Simulation summary

PBE0@PBE predicts that WMo3S4Se4 (space group P3m1) (+2% biaxial strain in the (0001) plane) has a calculated energy gap of 1.27 eV.